Computed values

HSE06 (relaxed in HSE06) predicts that a peroxide defect formed by hole self-trapping (charge state +2) in low-density a-InGaZnO$_4$ (4.75 g/cm³) (on atoms at most a few Å from an O site at the VB maximum, starting bond distances to Zn/In/In = 1.87/2.08/2.10 Å, E$_C$ − E$_F$ = 0, ref. perfect film) (remark: a learned potential made the glass; not checked against measurements, and a related check on crystals missed; one site in one model) has an energy required to form the defect in charge state +2 of 3.77 eV.

r2SCAN-D4//ωB97X-D3(BJ) gives the polar dissociation of an isolated TiH$_2$Cl$_2$ molecule by electron impact to isomerized TiH$_2$Cl⁺ and Cl⁻ (remark: not checked against measurements) a reaction threshold energy from thermochemistry at 0 K of 8.56 eV.

ωB97M-V/SMD//B3LYP-D4 with 12 explicit outer waters predicts that aqueous [CoF(H2O)5]⁺ (octahedral, quartet) has a sum of IAO charges on the outer-shell water molecules of 0.29 e.

scalar-relativistic r2SCAN predicts that a system of two uncharged He atoms in free space (energetically lowest electronic state obtained) has an energy difference ΔE between the second-lowest and lowest electronic configurations found at a separation of 0.15 Å of 0.88 eV, an energy difference ΔE between the second-lowest and lowest electronic configurations found at a separation of 0.2 Å of 0.32 eV, an energy difference ΔE between the second-lowest and lowest electronic configurations found at a separation of 0.35 Å of 0.08 eV and an energy difference ΔE between the second-lowest and lowest electronic configurations found at a separation of 0.4 Å of 0.86 eV.

r2SCAN + T-matrix and Boltzmann transport gives Li$_{\mathrm{Be}}$ in bromellite (beryllium oxide) (defects of charge -1, no scattering by free electrons or holes, mean over crystal directions) (remark: this method missed its lab check on dopants that give free carriers; the defect's scattering is probably a little low) a n$_{defect}$ for a 10% reduction in κ$_L$ at 300 K of 1.8e+19 cm^-3 and a n$_{defect}$ for a 50% reduction in κ$_L$ at 300 K of 2.4e+20 cm^-3.

rev-vdW-DF2 gives atomic W adsorbed on W(110) a q$_{ads}$ (Bader) of -0.18 e, an adsorption-induced work function change at a coverage of one adsorbate per 1.14 nm² of -0.45 eV and an ω$_{max}$ of the adsorbate (harmonic) of 187 cm^-1.

ωB97M-V//ωB97X-D3(BJ) gives gaseous GeH2Cl (name: chlorogermyl radical) a Ge 4p weight in the excess-electron MO of the relaxed anion of 53 %, a Ge 4s weight in the excess-electron MO of the relaxed anion of 20 %, a H 1s weight in the excess-electron MO of the relaxed anion of 13 %, a Cl 3p weight in the excess-electron MO of the relaxed anion of 12 % and a root-mean-square radius of the excess electron's orbital at the optimized anion geometry of 1.9 Å.

r2SCAN gives an O atom (bonded to 3 In and 1 Zn; 3.14 Å from the defect) at an O vacancy (charge 0; the missing O was bonded to 4 In; nearest metals In at 1.7 Å, In at 1.8 Å, In at 2.5 Å, Zn at 2.9 Å and In at 2.9 Å) in amorphous In-Zn oxide (In:Zn = 1:2) (remark: such values missed their lab check; a learned potential made the glass; includes a lasting rearrangement of the glass) an oxygen-17 quadrupolar coupling C_Q of 2.41 MHz and a quadrupolar asymmetry parameter η$_Q$ of 0.67.

PBEsol ΔSCF on r2SCAN+rVV10 geometries predicts that a surface Al atom (bonded to 6 Ni and 4 Al, and to O of the adsorbate; level with the adsorbate-free surface's top heavy atom; one of 2 alike) beside reacted H2O2 (split into 2 × OH (on Al and Ni)) on bare (110) face of NiAl (1.08 nm⁻² coverage) (remark: its lab check passed, but had no case like this; other products may be lower) has a ΔBE(Al 2p3/2) vs. the substrate peak of 0.47 eV.

r2SCAN+rVV10 gives the antipolar Pbca phase of HfO$_2$ with Al substituted on 6.25% of the cation sites and 1.56% of the O sites vacant for charge compensation (Hf$_{30}$Al$_2$O$_{63}$ SQS supercell, one configuration, matched to the polar phase's (111) plane at -2% biaxial strain, own lowest-energy orientation) (remark: not checked against measurements; the polar phase is strongly distorted) an energy relative to the polar o-phase (Pca2_1) film of -3.5 meV per formula unit.

B2GP-PLYP-D3(BJ)//ωB97X-D3(BJ) predicts that the gas-phase dissociative electron attachment e⁻ + Hacnac → CH3NHC(CH)CH3⁻ + CH3CO (parent molecule: 4-methylamino-3-penten-2-one) (remark: not checked against measurements) has a reaction threshold energy from thermochemistry at 0 K of 3.84 eV.

PBE0-D3(BJ) predicts that the gas-phase reaction InCl2(NMe2) → InCl2 + NMe2 has a d(In-N) to the leaving ligand in the reactant of 1.985 Å, a total Wiberg-Mayer bond order to the leaving ligand of 0.94, a relaxed force constant (1/compliance constant) of the scissile bond of 335 N/m, an atoms-in-molecules (AIM) charge on the leaving ligand in the reactant of -0.46 e and a D$_e$ to unrelaxed fragments of 229 kJ mol⁻¹.

rev-vdW-DF2 predicts that the reaction cyclo[C(CF3)CHC(CF3)OSiHO]* → SiHOC(CF3)(CHC(CF3)(O))* on Ir(211) (remark: this method missed its lab check) has a reaction barrier measured from the adsorbed reactant of 0.66 eV.

r2SCAN-D4/SMD//B3LYP-D4 with no outer waters gives the aqueous conversion of [TiF2(OH)3(H2O)]⁻ (distorted octahedral, singlet) to [TiF2(OH)3]⁻ (trigonal bipyramidal, singlet) (stoichiometry completed with H₂O(l)) (remark: not checked against measurements) a standard-state Gibbs free energy change (25 °C) of -12.6 kJ mol⁻¹.

transition-state theory on PBE0-D3(BJ) predicts that the gas-phase reaction TiCp(OMe)3 + H2O → TiCp(OH)(OMe)2 + MeOH (remark: not checked against measurements; the barrier from the reactants' complex may be much higher) has a log10 of the effective first-order rate constant in s⁻¹ for 100 Pa of coreactant at 200 °C of -2.0, a log10 of the effective first-order rate constant in s⁻¹ for 100 Pa of coreactant at 300 °C of -1.3 and a log10 of the effective first-order rate constant in s⁻¹ for 100 Pa of coreactant at 400 °C of -0.8.

PBEsol at r2SCAN's lattice gives P on Si's site next to interstitial C in 4H-SiC [P63mc] (4H polytype, charge -1, C1 but nearly Cs symmetry, local vibrational mode: the highest of 3, an asymmetric C-C-P stretch) a mode frequency (harmonic) of 1390 cm^-1.

ωB97M-V//PBE0-D3(BJ) gives the gas-phase reaction [AlH2(NH2)]2 → 2 AlH2(NH2) (remark: not checked against measurements) a dissociation enthalpy at 298 K of 232.9 kJ mol⁻¹, a ΔG$_{rxn}$ at 298 K and 1 bar of 177 kJ mol⁻¹, a ΔG$_{rxn}$ at 500 K and 1 bar of 139 kJ mol⁻¹ and a ΔG$_{rxn}$ at 700 K and 1 bar of 102 kJ mol⁻¹.

r2SCAN+rVV10 gives a shorted capacitor of polar (Pca21) Hf0.5Zr0.5O2 (111) between Ru(0001) electrodes (6 cation planes thick, ordered alloy, hcp Ru strained to fit the film, abrupt single-domain model, polarization counted from cubic fluorite, with 1/2 N added for each outermost cation at its top interface, polarized toward the top interface) (remark: not checked against measurements) an electric field across the film thickness (negative when opposing the polarisation) of 2.0 MV/cm.

ωB97M-V//ωB97X-D3(BJ) gives gaseous SiHClBrI (name: bromochloroiodosilane) an I 5p contribution to the orbital from which the electron is removed in vertical ionisation of 85 %, a Br 4p contribution to the orbital from which the electron is removed in vertical ionisation of 11 % and an rms radius of the hole orbital for vertical ionization of 1.9 Å.

scalar-relativistic r2SCAN predicts that an isolated neutral Li–Se atom pair (b = 0 trajectory on the lowest electronic state found, as a function of relative translational energy) (remark: not checked against measurements) has an apsis of the collision at 1 eV of 1.531 Å, an apsis of the collision at 3 eV of 1.422 Å, an apsis of the collision at 10 eV of 1.205 Å, an apsis of the collision at 30 eV of 0.934 Å, an apsis of the collision at 100 eV of 0.667 Å and an apsis of the collision at 300 eV of 0.4672 Å.

HSE06 on r2SCAN geometries predicts that a Ga atom (bonded to 4 O; 3.17 Å from the defect) at an O vacancy (charge +2; the missing O was bonded to 1 In and 2 Ga; nearest metals Ga at 2.0 Å, Ga at 2.1 Å, In at 2.2 Å, Ga at 3.2 Å and In at 3.2 Å) in amorphous InGaO_x (In/Ga = 3/1) (remark: such values missed their lab check; a learned potential made the glass) has a C_Q (e²qQ/h) of ⁷¹Ga of 20.0 MHz.

LAK + Boltzmann transport with a constant mean free path gives LaRu$_3$B$_2$ [P6/mmm] (crystal structure from r2SCAN) (remark: the same calculation in r2SCAN missed its lab check) an effective carrier density derived from the magnitude of the averaged Hall coefficient at 295 K of 8.76 ×10²² cm⁻³ and a carrier Hall mobility normalised to a mean free path of 1 nm at 295 K of 0.668 cm² V⁻¹ s⁻¹.

PBEsol gives the band of the antisymmetric Si-H stretch of SiH3 bonded to Si (one mode per cell) at the reacting site after the step SiH4(g) → SiH3* + H* (at the two atoms of one dimer (bare Si and bare Si)) on clean Si0.25Ge0.75(001)-2×1 (2.5 nm² per periodic cell) (remark: not checked against measurements; the product may have lower forms; rough, from few k-points) an in-plane IR intensity per cell (x + y) of 100 km/mol.

PBE0-D3(BJ)//ωB97X-D3(BJ) predicts that the reaction BCl$_2$(NH$_3$)(g) + e⁻ → BCl$_2$⁻(g) + NH$_3$⁺(g) + e⁻ (remark: not checked against measurements) has a reaction threshold energy from thermochemistry at 0 K of 10.02 eV.

rev-vdW-DF2//r2SCAN+rVV10 predicts that SiH$_2$ on mono-Cl-terminated Si(100)-(2×1), both dimer atoms carrying one Cl each (coverage 0.85 per nm², reacted: SiH2Cl (with Cl from the surface, on Si)) (remark: not checked against measurements; other products may be lower) has a reactive adsorption energy relative to the gas-phase molecule (negative = exothermic) of -2.68 eV.

r2SCAN+rVV10 on rev-vdW-DF2 geometries predicts that an ordered monolayer of the phosphonic acid C8H19O3P (R-PO(OH)2 → RPO3H* + ½ H2, R = octyl) on clean Co(0001) (remark: not checked against measurements; a small difference, which magnifies errors) has a ΔE per added molecule (3.17 → 3.81 molecules/nm², ΔE < 0 favorable) of -3.1 eV and a ΔE per added molecule (3.81 → 4.76 molecules/nm², ΔE < 0 favorable) of -2.5 eV.

HSE06 predicts that Cl migration by the interstitial mechanism in anatase TiO2 [I41/amd] (path: the lowest for long-range travel within one plane, charge -1) (remark: a rival form or path lies close; not checked against measurements) has a minimum eigenvalue of ΔP$_{ij}$ = P$_{ij}$(saddle) − ⟨P$_{ij}$(ground state)⟩, averaged over orientations, P being the elastic dipole tensor (positive for expansion) of -11.3 eV, a second-largest eigenvalue of the migration dipole tensor P$_{sad}$ − ⟨P$_{gs}$⟩, ground state averaged over its orientations, positive sign for dilation of -5.3 eV and a ΔP$_{max}$, largest principal elastic dipole of the transition state after subtracting the orientation-averaged ground-state dipole (positive for dilatation of the crystal) of 3.6 eV.

DD-RSH-CAM predicts that interstitial Al in MgO [Fm-3m] (remark: a lower state may be missing; a charge may not be stable; this method missed its lab check on levels) has a FWHM at 300 K of the luminescence from hole capture by a centre of charge +2 of 1.04 eV.

r2SCAN gives an O atom (bonded to 1 In and 2 Ga; to 2 In and 2 Ga without the defect; 2.96 Å from the defect) at an O vacancy holding one H (charge +1; as H on metal; the missing O was bonded to 1 In and 2 Ga; nearest metals Ga at 1.8 Å, Ga at 2.2 Å, In at 2.5 Å, Ga at 2.8 Å and In at 3.6 Å) in amorphous InGaO_x (In/Ga = 1/1) (remark: not checked against measurements; a learned potential made the glass; without the cell's charged background, about 0.2 eV higher per unit of positive charge; with the core hole its sign may differ) an initial-state ΔBE(O 1s) vs. the O mean in the defect-free film of 0.03 eV and an initial-state O 1s core-level binding energy shift relative to the same atom in the defect-free structure of 0.10 eV.

r2SCAN ΔSCF predicts that an O atom (neighbours Zn at 1.90 Å (which has 4 O), In at 2.11 Å (4 O), In at 2.17 Å (6 O), In at 2.29 Å (5 O); 2.57 Å from the defect) at an O vacancy holding two H (charge 0; as two H on metals; the missing O was bonded to 2 In and 1 Ga; nearest metals Ga at 1.8 Å, In at 2.1 Å, In at 2.4 Å, Ga at 3.4 Å and Zn at 3.5 Å) in amorphous In-Ga-Zn oxide (In:Ga:Zn = 3:1:2) (remark: not checked against measurements; a learned potential made the glass) has an O 1s core-level binding energy shift relative to the O average in the defect-free film of -0.23 eV.

r2SCAN+rVV10 gives the etch reaction Mo(s) + 3 Hhfac(g) → Mo(hfac)3(g) + 1.5 H2(g) of Mo(s) [Im-3m] an overall reaction energy, normalized per atom removed of -1.38 eV.

r2SCAN+rVV10 predicts that free-standing GeO$_2$ in the rutile structure (P42/mnm, (101) slab, thickness = 6 cation layers) (2×1 surface unit cell, area 46 Å², H$_2$O adsorbed on both sides, 2 on each) (remark: not checked against measurements) has a mean cation–O bond length for 2-coordinate O at the surface of 1.80 Å, a mean Bader charge of 2-coordinate oxygen at the surface of -1.24 e, a mean cation–O bond length for 3-coordinate O at the surface of 1.92 Å, a mean Bader charge of 3-coordinate oxygen at the surface of -1.28 e, an average bond length d$_{avg}$ between surface OH and its 1 coordinating cation of 1.84 Å and an average Bader charge on surface OH species coordinated to 1 metal atom of -0.62 e.